At the r2SCAN+rVV10//rev-vdW-DF2 level, the reaction HBr* → Br* + H* on Si/Ti-terminated C54-TiSi2(131) (axes a < b < c) (remark: the same calculation in rev-vdW-DF2 missed its lab check; the saddle is mainly another motion than the bond's breaking) shows a barrier height from the adsorbed reactant to the transition state of 0.02 eV and a transition-state energy referenced to the vapour-phase reactant of -0.20 eV. At the TASK level, oxygen vacancy with incorporated hydrogen near the interface between amorphous HfO₂ and the amorphous In₃GaZn₂O₈ beneath it (distance from interface 1 into the amorphous HfO₂: 5.1 Å) (remark: one site in one model; the passivant doesn't stay bonded at the defect; the same calculation in HSE06 missed its lab check) shows a +3/+1 trap level above the valence band edge of amorphous In₃GaZn₂O₈ of 1.69 eV. At the r2SCAN on r2SCAN+rVV10 geometries level, the reaction Hf-O + H2O → Hf-OH + H-O of one molecule with one Hf-O bond in amorphous HfSiO4 (at one 1.98 Å bond picked as typical, with the attacked Hf bonded to 6 O, and the leaving O to 1 Si and 1 Hf at an angle of 134° to the bond) (remark: the same calculation in r2SCAN+rVV10 missed its lab check on reaction energies; a learned potential made the glass; other bonds change too; the search is unsure in glasses with a metal; the attacked bond doesn't fully break) shows a reaction energy relative to the gas-phase molecule and the pristine glass (negative = exothermic) of 0.21 eV. At the transition-state theory on HSE06-D3(BJ)//r2SCAN+rVV10 (no better than guessing on published processes) level, the initial uptake of MoCl5 after the inhibitor (dimethylamino)trimethylsilane (100 Pa; a layer with a one-molecule gap in each cell wherever it stays) on (100) face of Cu₂O with 5.6 bridging OH groups per square nanometer, as a model of natively oxidized copper, against amorphous SiO₂ with 4.1 OH groups per square nanometer (at 10 Pa precursor) (remark: r2SCAN+rVV10 missed its lab check on sticking probabilities; first steps on ideal surfaces, not a film's selectivity; one patch of a glass that a learned potential made; the slab has a lower form; this approach missed its lab check on selectivity; uptake on oxidised Cu may be too high) shows a log10 of the uptake rate ratio, surface-oxidized Cu versus SiO₂, 250 °C of 6.4. At the a collision-limit estimate on ωB97M(2)//PBE0-D3(BJ) level, the gas-phase reaction LaI3 → LaI2 + I (remark: not checked against measurements) shows a log10 of an upper bound on the high-pressure rate constant in s⁻¹ at 200 °C of -25.3, a log10 of an upper bound on the high-pressure rate constant in s⁻¹ at 300 °C of -17.9 and a log10 of an upper bound on the high-pressure rate constant in s⁻¹ at 400 °C of -12.8. According to HSE06 on r2SCAN geometries, a Ga atom (bonded to 4 O; 2.21 Å from the defect) at an O vacancy holding one H (charge -1; as H on metal; the missing O was bonded to 3 In and 1 Ga; nearest metals Ga at 1.5 Å, Zn at 1.9 Å, Ga at 2.2 Å, Zn at 3.2 Å and Ga at 3.3 Å) in amorphous InGaZnO₄ (remark: such values missed their lab check; a learned potential made the glass; metals trap two of the electrons, and in HSE06 such forms are almost never as stable as charge +1) has a gallium-71 quadrupolar coupling C_Q of 25.3 MHz. At the r2SCAN+rVV10//rev-vdW-DF2 level, the reaction CH3C(C)CC(CH)CH2* + O* → CH2C(C)CC(CH)CH2* + OH* on Ru(10-15) (remark: the same calculation in rev-vdW-DF2 missed its lab check) shows a ΔE‡ from the separately adsorbed reactants of 1.08 eV. According to scalar-relativistic r2SCAN, an isolated Sc⁰–Sb⁰ atom pair (lowest state found, E_int/Vnn, with Vnn the nuclear repulsion energy) (remark: not checked against measurements) has a screening function at r = 0.25 Å of 0.178, a screening function at r = 0.3 Å of 0.139, a screening function at r = 0.35 Å of 0.109, a screening function at r = 0.4 Å of 0.0875, a screening function at r = 0.45 Å of 0.0715 and a screening function at r = 0.5 Å of 0.0593. At the hybrid DFT (HSE06) level, the point defect Al_Sn in cassiterite (tin dioxide) (charge +1, spin 1, about C1 symmetry, nucleus: Sn with 6 O at 2.02 to 2.24 Å, 2.24 Å from the atom with the most spin) shows an integrated spin magnetization in the atom's Voronoi volume of -0.006 electrons, a PAW-sphere s spin population of the atom of -0.003 electrons, a p-orbital spin population in the atom's PAW sphere of -0.006 electrons, a d contribution to the site's PAW-sphere spin magnetisation of -0.003 electrons and a f-orbital spin population in the atom's PAW sphere of 0.001 electrons. At the rev-vdW-DF2 level, the band of the Ge-H stretch of GeH bonded to three Ge (one mode per cell) at the reacting site before the step Ge-H* + HfCl4 → Ge-Cl* + HfHCl3 on H-saturated Ge(100)-2×1 (two H per dimer, one on each Ge) (1.3 nm² per periodic cell) (remark: not checked against measurements) shows an IIR per cell (E ⊥ surface) of 24 km/mol. At the HSE06 on r2SCAN+rVV10 geometries level, polar orthorhombic (Pca21) Hf₀.₅Zr₀.₅O₂ with Y on 6.25% of the cation sites and Ta on 6.25% of the cation sites ((001) growth plane, -2% biaxial strain, disorder represented by a single quasi-random Hf₁₄Zr₁₄Y₂Ta₂O₆₄ supercell) (remark: not checked against measurements) shows a theoretical Eg (counting any defect levels) of 5.34 eV. At the ωB97M-V//r2SCAN+rVV10 level, the reaction triazole* → triazole at a full inhibitor layer of 1,2,4-triazole (bound by triazole + OH* → C2H2N3* + H2O; 2.7 per nm²) on amorphous Al₂O₃ surface bearing 7.2 OH groups per nm² (in-plane cell area 1.11 nm²) (remark: r2SCAN+rVV10 missed its lab check on layers' densities and losses; one patch of a glass that a learned potential made; the saddle may be that of another motion; the slab has a lower form) shows a barrier height of 0.81 eV. At the hybrid DFT (HSE06) level, the point defect Siᵢ in silicon (energetically preferred configuration in each charge state) (remark: a charge isn't stable at this strain) shows a change in defect formation energy at -2% biaxial strain in the (001) plane, most favorable orientation, charge state -1, Fermi level at the VBM of 3 meV, a change in defect formation energy at +2% biaxial strain in the (001) plane, most favorable orientation, charge state -1, Fermi level at the VBM of -420 meV and a formation enthalpy change of the defect in charge state -1 with uniaxial loading along [110] to +1% strain, preferred orientation, Fermi energy at the valence-band edge of -126 meV. At the PBEsol on HSE06 geometries level, the point defect Cr_Hf in monoclinic hafnium oxide (space group P2₁/c) (charge -2, spin 2, about C1 symmetry, nucleus: O with 3 Hf at 2.05 to 2.13 Å, 3.31 Å from the atom with the most spin) (remark: the sign means little, as η is near 1) shows a CQ(¹⁷O) of -0.59 MHz. At the DFT (r2SCAN) level, the Al_Zr–Hᵢ center in monoclinic zirconia (space group P2₁/c) (charge 0, C1 symmetry, atom: the defect's Al, with 6 O and 1 H as neighbours) shows an ωE (stiffest axis, all other atoms clamped) of 422 cm^-1, a middle principal Einstein frequency of the atom with the rest of the lattice held fixed of 355 cm^-1 and a single-atom vibrational frequency in the softest direction with all other atoms frozen of 348 cm^-1. According to r2SCAN-D4//ωB97X-D3(BJ), the gas-phase dissociative ionization e⁻ + GeCl3(dmae) → GeCl3 + dmae⁺ (rearranged) + 2 e⁻ (dmae: 2-dimethylaminoethoxo) (remark: not checked against measurements) has a 0 K thermochemical threshold energy of 8.56 eV. At the ωB97M-V/SMD//B3LYP-D4 level, Si–Si bond breaking by NH₃ attack on Si(SiH₃)(OH)₂-SiH₃ in water (cluster model for Si) (3 extra explicit H2O, [etchant] = 1 M, associative pathway) (remark: this method missed its lab check) shows an electronic energy of the post-reaction complex with respect to the separated reactants of -133.3 kJ mol⁻¹. At the B2GP-PLYP-D3(BJ)//ωB97X-D3(BJ) level, the gas-phase dissociation SiH2(OtBu) → SiH2 + OtBu (remark: not checked against measurements) shows a BDE(0 K) of 3.89 eV. At the transition-state theory on rev-vdW-DF2//r2SCAN+rVV10 level, the reaction C2H5O* + H2O → EtOH + OH* at a full inhibitor layer of ethanol (bound by EtOH → C2H5O* + ½ H2; 4.7 per nm²) on clean Cu(111) surface (supercell area 1.48 nm², p_gas = 10 Pa) (remark: r2SCAN+rVV10 missed its lab check on layers' densities and losses; includes a rearrangement of the surface) shows an Arrhenius activation energy of the surface reaction starting from the adsorbed state at 250 °C of 0.27 eV and a log10(k/s⁻¹) from the adsorbed state at 250 °C of 11.0. At the DFT-LDA level, Ce-doped polar orthorhombic Hf₀.₅Zr₀.₅O₂ (Pca2₁) with Ce on 6.25% of cation sites (zero pressure, single Hf₁₅Zr₁₅Ce₂O₆₄ SQS realization, uniform (no nucleation or domain walls) switching via Pbcm with through-plane O displacement past the cations) (remark: the same calculation in r2SCAN+rVV10 missed its lab check; real films switch at far lower fields) shows an Ec (intrinsic, max. path slope, forward) of 16.5 MV/cm and an Ec (intrinsic, max. path slope, backward) of 16.5 MV/cm. According to PBE0-D3(BJ) on r2SCAN+rVV10 geometries, one NH3 molecule in H-free amorphous silicon oxycarbide with 9 at.% C (Si₄₂C₁₀O₆₄ model) (most favorable site in one cell, center to nearest glass atom 2.29 Å before insertion, shortest contact after insertion 1.96 Å for N–Si) (remark: not checked against measurements; the glass is a bond-switching model; for the intact gas, which may also react with the glass) has a solution energy (relative to the free gas, negative if bound) of -1.33 eV. According to HSE06 on r2SCAN+rVV10 geometries, polar orthorhombic HfO₂ (space group 29) with cation-site Y at 12.5% and compensating O vacancies on 3.12% of the O sublattice ((001) growth plane, 0% biaxial strain, disorder represented by a single quasi-random Hf₂₈Y₄O₆₂ supercell) (remark: not checked against measurements) has a theoretical Eg (counting any defect levels) of 5.43 eV. At the RPBE-D3//r2SCAN+rVV10 level, pyridine adsorbed on α-cristobalite SiO2(101) with 4.9 F per nm² (coverage 0.61 per nm², intact) (remark: not checked against measurements) shows an E_ads (negative for stable adsorption) of -0.43 eV. At the r2SCAN with semicore states level, an O atom (bonded to 4 In at 2.15 to 2.30 Å) in amorphous 4:2:3 indium-gallium-zinc oxide (quenched sample no. 6, free of defects) (remark: such values missed their lab check; a learned potential made the glass) shows a ¹⁷O quadrupolar coupling constant C_Q of 2.33 MHz.